| Compound | Functional | Result |
|---|---|---|
| Se_Si in the film at the a-Ti$_{0.50}$Si$_{0.50}$/Si interface (wide sample 4, site 5, coordination: 6 Ti, 2 Si) | a tunnelling model on r²SCAN (VASP, relaxed, force limit: 0.01) | log10 of the contact resistivity in Ω cm² -9.32 |
| As for Si in plane 1 (site 1, with 4 Si as neighbours) at a contact of amorphous Y0.33Si0.67 on Si, sample 4 | r²SCAN (VASP, relaxed) | segregation energy from the bulk -0.57 eV; shift of the electron barrier -0.273 eV; volume added by the dopant 5.24 Å³ |